Simulation summary

Na4MgTeO6 (C2), interstitial O; r2SCAN with HSE06 band edges; zero-phonon line (ZPL) for electron capture at q = +1: 3.12 eV; relaxation energy for electron capture in charge state +1: 1.33 eV; ⟨ħω⟩ (e⁻ capture, initial q = +1): 83 meV; lower limit on the Huang–Rhys factor for electron capture by a center of charge +1: 16.0; configuration-coordinate crossing-point barrier for electron capture by the +1 charge state: 0.60 eV; emission peak energy for radiative electron capture in charge state +1: 1.79 eV